Crystal; Space group; System; Functional; Remark; Result
Hf2TiSe3Te3; P3m1; at 0.5 GPa; r2SCAN; -; D(E) averaged from about 0.2 eV below to about 0.2 eV above EF 0.221 states/eV per atom
NiCu₂In; P4/mmm; -; PBEsol+SOC; -; D(E) averaged from about 0.2 eV below to about 0.2 eV above EF 0.483 states/eV per atom
LaIr2B2; Fddd; -; r2SCAN+rVV10; -; D(E) averaged from about 0.2 eV below to about 0.2 eV above EF 0.405 states/eV per atom
BAs; P63/mmc; -; MS-PBEl; -; "D(E) averaged from about 0.2 eV below to about 0.2 eV above EF 0.307 states/eV per atom; average vF 11.70 10⁵ m/s; ΔE relative to the ZB phase 1064 meV atom⁻¹"
MoPd₂; I4/mmm; in the TaPd₂ lattice; HSE06; -; "D(E) averaged from about 0.2 eV below to about 0.2 eV above EF 0.563 states/eV per atom; average vF 2.875 10⁵ m/s"
Ta2NbCN2; Pm; +3% shear strain between [100] and [010]; PBEsol; -; "D(E) averaged from about 0.2 eV below to about 0.2 eV above EF 0.229 states/eV per atom; ΔE vs. the undeformed cell 4.914 meV atom⁻¹; shear stress 4.589 GPa"
Ba₂MnZn₂P₂O₂; I4/mmm; in the Ba₂MnZn₂As₂O₂ lattice; PBEsol; -; "D(E) averaged from about 0.2 eV below to about 0.2 eV above EF 0.338 states/eV per atom; near-EF spin polarization -72.04 %; max. atomic spin moment ms 3.818 μ_B"
RuCu₂; P-3m1; -; rSCAN; -; "D(E) averaged from about 0.2 eV below to about 0.2 eV above EF 0.790 states/eV per atom; average vF 4.485 10⁵ m/s"
Au₂Ni₄In₂BC; I4/mmm; -; optB88-vdW; -; D(E) averaged from about 0.2 eV below to about 0.2 eV above EF 0.421 states/eV per atom
L12 TiPt₃; Pm-3m; -; HSE06; doubtful; D(E) averaged from about 0.2 eV below to about 0.2 eV above EF 0.215 states/eV per atom
LaPtSi₃; I4mm; in the LaPtGe₃ lattice; N12; -; D(E) averaged from about 0.2 eV below to about 0.2 eV above EF 0.324 states/eV per atom
W₃Ru; Pm-3n; -; WC; -; D(E) averaged from about 0.2 eV below to about 0.2 eV above EF 1.063 states/eV per atom
PtAgCu2; P4mm; on the lattice of NiAgCu2; optB86b-vdW; -; "D(E) averaged from about 0.2 eV below to about 0.2 eV above EF 0.336 states/eV per atom; average vF 8.182 10⁵ m/s"
W₂IrNi; Pmmm; -; TM; -; "D(E) averaged from about 0.2 eV below to about 0.2 eV above EF 0.698 states/eV per atom; average vF 3.690 10⁵ m/s"
Al₅Sn; Cmmm; -; AM05; -; D(E) averaged from about 0.2 eV below to about 0.2 eV above EF 0.425 states/eV per atom
CrB-type yttrium monosilicide; -; uniaxial strain ε = -1.6% along [100]; AM05; -; "D(E) averaged from about 0.2 eV below to about 0.2 eV above EF 0.559 states/eV per atom; average vF 4.207 10⁵ m/s"
RuIr; P4/mmm; -; WC; -; "D(E) averaged from about 0.2 eV below to about 0.2 eV above EF 0.888 states/eV per atom; average vF 7.142 10⁵ m/s"
CsCl-type AuMg; -; biaxial ε∥ = +1.5%, (001) plane; PBEsol; -; "D(E) averaged from about 0.2 eV below to about 0.2 eV above EF 0.282 states/eV per atom; average vF 13.42 10⁵ m/s; ΔE vs. the undeformed cell 0.952 meV atom⁻¹; average in-plane stress (tensile positive) 0.996 GPa"
Ir₂MgGa; Fm-3m; -; HSEsol; -; "D(E) averaged from about 0.2 eV below to about 0.2 eV above EF 0.189 states/eV per atom; average vF 12.87 10⁵ m/s"
Ta₂C (tantalum hemicarbide); P-31m; -; r2SCAN; -; D(E) averaged from about 0.2 eV below to about 0.2 eV above EF 0.320 states/eV per atom
Au₄Zn₂Al; I4/mmm; -; HISS+SOC; -; D(E) averaged from about 0.2 eV below to about 0.2 eV above EF 0.241 states/eV per atom
AgTi₄; I4/mmm; under +4.5% shear between [100] and [001]; HISS; -; "D(E) averaged from about 0.2 eV below to about 0.2 eV above EF 0.795 states/eV per atom; ΔE vs. the undeformed cell 11.31 meV atom⁻¹; shear stress 4.636 GPa"
BaMgSb; I4/mmm; -; HSE06; -; "D(E) averaged from about 0.2 eV below to about 0.2 eV above EF 0.110 states/eV per atom; shear modulus (VRH average) 23.55 GPa; Young's modulus (Voigt–Reuss–Hill average) 57.27 GPa; stiffness matrix element C11 64.64 GPa; stiffness matrix element C12 34.00 GPa; stiffness matrix element C13 11.58 GPa"
YAgIn₅; P4/mmm; -; PBEsol; -; D(E) averaged from about 0.2 eV below to about 0.2 eV above EF 0.439 states/eV per atom